{"compound": "amorphous mixed oxide of indium, gallium and zinc in the atomic proportions 4:1:1", "system": "O atom (bonded to 2 In and 1 Zn; 3.68 Å from the defect) at interstitial H (charge +1; as a hydroxyl; nearest metals In at 2.6 Å, In at 2.7 Å, In at 2.7 Å, In at 3.0 Å and In at 3.1 Å)", "method": "LAK on r2SCAN geometries", "remark": "such values missed their lab check; a learned potential made the glass; the sign means little, as η is near 1", "¹⁷O quadrupole coupling constant (C_Q) [MHz]": 4.61}
{"compound": "α-aluminium oxide", "system": "complex of C at the Al position and Ga at the Al position, charge +3, spin 1, about C1 symmetry, nucleus: O with 3 Al at 1.84 to 2.03 Å, 2.81 Å from the atom with the most spin", "method": "HSE06", "PAW-sphere p spin population of the atom [electrons]": 0.591}